r2SCAN meta-GGA run on HfGe2 [Cmcm], (010) surface finished: surface energy per unit area = 1.30 J/m^2
r2SCAN meta-GGA run on C40 niobium disilicide(10-11) [P6222] finished: surface energy per unit area = 1.94 J/m^2
r2SCAN meta-GGA run on Y3Ni2RhAs3(203) [Cmcm], no spin finished: surface energy per unit area = 1.35 J/m^2
r²SCAN+rVV10 run on Al14As3P11(21-30) [P3] finished: surface energy per unit area = 1.04 J/m^2
r2SCAN meta-GGA run on Ac3AsSe3 [R3c], (01-12) surface finished: surface energy per unit area = 0.77 J/m^2
r2SCAN meta-GGA run on SnTe3(11-26) [R-3m] (remark: perhaps lowered by a distortion) finished: surface energy per unit area = 0.04 J/m^2
r2SCAN meta-GGA run on Ta4PtZn2 [I4/mmm], (110) surface finished: surface energy per unit area = 2.09 J/m^2
r2SCAN meta-GGA run on MgZnAlO2(BO3) [Pbam], (101) face finished: surface energy per unit area = 1.29 J/m^2
r2SCAN meta-GGA run on Zr2W3Re(10-11) [P63/mmc] finished: surface energy per unit area = 3.17 J/m^2
r2SCAN meta-GGA run on ordered Zr3Ge0.5Si0.5(210) [P-4] finished: surface energy per unit area = 1.79 J/m^2
r²SCAN+rVV10 run on ordered Ru2ZnSn0.5Ge0.5(112) [P4/mmm] finished: surface energy per unit area = 2.02 J/m^2
r2SCAN meta-GGA run on La2Co5Ga2(11-23) [R-3m] finished: surface energy per unit area = 1.31 J/m^2
r2SCAN meta-GGA run on Sr23SiO24(021) [Cm] (remark: may be polar) finished: surface energy per unit area = 0.72 J/m^2
r2SCAN meta-GGA run on Co3BeAl2(01-11) [P-3m1], no spin finished: surface energy per unit area = 3.08 J/m^2
r²SCAN+U run on NiAlCrGeO6(10-17) [R3] (remark: may be polar) finished: surface energy per unit area = 1.68 J/m^2
r²SCAN+rVV10 run on GdIn7Se20 [P21], (100) surface finished: surface energy per unit area = 0.27 J/m^2